Calculated properties

| Crystal | Space group | Method | Remark | Alloy formation enthalpy from the Ibam parent compounds BeBr$_{2}$ and BeCl$_{2}$ [meV per atom] |
|---|---|---|---|---|
| Be2 Br1 Cl3 | Cm, no. 8 | DFT-HSE06 | doubtful: it includes the strain energy of another functional's geometry | 0.763 |